DFT results

ordered PtSe0.25S0.75 (space group P-4m2, #115)
functional: HSE06+SOC
undoped conductivity over relaxation time (900 K): 0.0017 ×10¹⁸ per Ω m s

bismuth platinate pyrochlore
functional: r2SCAN+SOC
remark: The undoped crystal's own electrons and holes change the coefficient by 10 μV/K or more up to 10¹⁸ per cm³ at 600 K and up to 10¹⁹ at 900 K, and the second set's often at heavier doping and lower temperature too. Those values hang on the gap, and on giving electrons and holes the same relaxation time. r2SCAN usually makes a gap too narrow. HSE06 gives these bands a gap of 1.83 eV
undoped conductivity over relaxation time (600 K): 0.0065 ×10¹⁸ per Ω m s
undoped conductivity over relaxation time (900 K): 0.13 ×10¹⁸ per Ω m s

ThAu2Si2 (space group I4/mmm, #139)
functional: r2SCAN+SOC
remark: The undoped crystal's own electrons and holes change the coefficient by 10 μV/K or more up to 10²¹ per cm³ at 300 K, up to 10²¹ at 600 K and up to 10²¹ at 900 K, and the second set's often at heavier doping and lower temperature too. Those values, of which some even have their sign reversed, hang on the overlap, and on giving electrons and holes the same relaxation time. r2SCAN can close a real gap
undoped conductivity over relaxation time (a, 300 K): 390 ×10¹⁸ per Ω m s
undoped conductivity over relaxation time (a, 600 K): 380 ×10¹⁸ per Ω m s
undoped conductivity over relaxation time (a, 900 K): 370 ×10¹⁸ per Ω m s
undoped conductivity over relaxation time (c, 300 K): 230 ×10¹⁸ per Ω m s
undoped conductivity over relaxation time (c, 600 K): 230 ×10¹⁸ per Ω m s
undoped conductivity over relaxation time (c, 900 K): 230 ×10¹⁸ per Ω m s

ZnGa2Te3Se (space group P1)
functional: HSE06+SOC
undoped conductivity over relaxation time (best conducting, 900 K): 0.00031 ×10¹⁸ per Ω m s
undoped conductivity over relaxation time (second, 900 K): 0.00025 ×10¹⁸ per Ω m s
undoped conductivity over relaxation time (third, 900 K): 0.00012 ×10¹⁸ per Ω m s